DFT results

At the r2SCAN meta-GGA level, a complex of one oxygen vacancy and 2 hydrogen atoms near the interface of Al₂O₃ on Al₀.₂₅Ga₀.₇₅N(0001) (0.8 Å inside the a-Al₂O₃ layer, measured from interface 1 with the Ga-face (0001) of Al₀.₂₅Ga₀.₇₅N) (remark: one site in one model; a metastable level in HSE06; the passivant doesn't stay bonded at the defect; the same calculation in HSE06 missed its lab check) shows a Fermi level position above the Al₀.₂₅Ga₀.₇₅N VBM where the stable charge state changes between +2 and +1 of 2.83 eV and a Fermi level position above the Al₀.₂₅Ga₀.₇₅N VBM where the stable charge state changes between +1 and 0 of 0.87 eV.